First-principles data

Within r2SCAN+U, Fe-langasite Sr<sub>3</sub>Fe<sub>3</sub>TaSi<sub>2</sub>O<sub>14</sub> is found to have a crystallographic density D<sub>x</sub> of 4.79 g/cm^3 and an energy relative to the most stable decomposition products of 10 meV per atom.
Within revTPSS, Ta<sub>2</sub>Mo (I4/mmm) is found to have a crystallographic density D<sub>x</sub> of 15.09 g/cm^3 and a Fermi-level density of states of 0.93 per eV per atom.
Within r2SCAN+rVV10, hexagonal Laves phase HfAl<sub>2</sub> is found to have a bulk modulus B<sub>0</sub> of 130 GPa.
Within r2SCAN, Hf<sub>5</sub>Si<sub>3</sub> (P6<sub>3</sub>/mcm) is found to have a shear modulus G of 96 GPa and a modulus of elasticity in tension of 237 GPa.
Within Boltzmann equation in r2SCAN, ordered ZnSe<sub>0.8</sub>S<sub>0.2</sub> (I-4) (temperature: 300, grain: 20) is found to have a direction-averaged lattice contribution to the thermal conductivity at room temperature from Boltzmann transport theory at the r2SCAN level of 16.53 W/mK, a lattice contribution to the thermal conductivity along the least conducting axis at room temperature, calculated by solving the BTE with the r²SCAN functional of 15.69 W/mK, a κ<sub>L</sub>,max/κ<sub>L</sub>,min at room temperature (r2SCAN, BTE) of 1.08, a mean phonon Γ/ω at room temperature (r2SCAN BTE) of 1.15 %, an off-diagonal share of the lattice thermal conductivity at room temperature from r2SCAN Boltzmann transport of 0.98 % and a r2SCAN orientationally averaged lattice thermal conductivity κ<sub>lat</sub> for 20 nm grains at room temperature of 2.99 W/mK.
The (012) face of TaRu<sub>2</sub> (Pnma) was studied in r2SCAN, where its surface energy γ equals 2.93 J/m².
BaNiS2 (P4/nmm) (gap: HSE06, wavelength: 365, period: 100, width: 30, height: 150) was studied in Meep, on r2SCAN, where its WGP ER (λ = 365 nm) equals 10.4 dB and its transmission of the wire grid at 365 nm equals 74 %.
copper vanadium selenide (Cu<sub>3</sub>VSe<sub>4</sub>) (P-43m) (temperature: 600, carriers: electrons, doping: 19) was studied in r2SCAN's bands with HSE06's correction to the gap (with spin-orbit coupling), where its calculated band gap including spin-orbit coupling equals 1.70 eV.
Within r2SCANh, Na2Ni7O14 (P-1) is found to have a total magnetic moment per atom of 0.00 Bohr magnetons per atom.
pseudocubic Si<sub>3</sub>P<sub>4</sub> (P-43m) was studied in r2SCAN, where its bulk modulus B<sub>0</sub> equals 78 GPa.
Within r2SCAN, the (112) face of TaRhP (Pnma) is found to have a workfunction of 4.69 eV.
ZrGeSi (Cmcm) was studied in r2SCAN, where its minimum plasma frequency over all directions equals 2.43 eV, its plasma frequency maximized over polarization directions equals 4.39 eV, its electron mean free path–resistivity product λρ_0 equals 25.3 10⁻¹⁶ Ω m², its product of bulk resistivity and mean free path along the most favourable axis equals 19.3 10⁻¹⁶ Ω m², its ρλ along the worst axis equals 48.2 10⁻¹⁶ Ω m² and its rms Fermi velocity equals 6.95 10⁵ m/s.
Within r2SCAN, Pd<sub>8</sub>In<sub>2</sub>Po (P4/mmm) is found to have a V/N of 17.4 Å³/atom.
Within r2SCAN, BaMnAsF (P4/nmm) is found to have a bulk modulus B<sub>0</sub> of 53 GPa.
Within isotropic Eliashberg theory in r2SCAN, Ca<sub>2</sub>Pt<sub>3</sub>Sn<sub>5</sub> (Cmc2<sub>1</sub>) is found to have a superconducting transition temperature from isotropic Eliashberg theory of 0.0 K.
Within r2SCAN+rVV10, ordered Mg<sub>0.25</sub>Hg<sub>0.5</sub>Zn<sub>0.25</sub>S (I-4) is found to have a shear modulus G of 19 GPa and a modulus of elasticity in tension of 53 GPa.